First-principles data

With HSE06, we obtain for MnTe2 (P63/mmc) (remark: not the ground state) an average DOS within approximately ±0.2 eV of the Fermi level of 0.369 states/eV per atom, a spin polarization around the Fermi energy of 22.04 % and a largest atomic spin magnetic moment of 4.155 μ_B. In experiments on MnTe2 (pyrite, Pa-3), the ordered moment is 5 μB (for Mn).
With HSE06+D3(BJ), we obtain for SnBr2I2 (C2/c) a wavenumber of the lowest-lying optical phonon at the Brillouin zone centre (negative if imaginary) of 21.12 cm⁻¹.